Simulation summary

Calculations on Al3 In2 P3 Sb2 (R3m) with r2SCAN yield an energy of formation of -0.37 eV per atom.

With PBEsol, we obtain for As1 Ga2 N1 (P3m1) (-1% biaxial strain in the (0001) plane) a resistivity times mean free path, ρλ (along c) of 73.96 10⁻¹⁶ Ω m², an energy relative to the unstrained cell of 2.113 meV/atom and a mean in-plane stress, positive in tension of -2.042 GPa.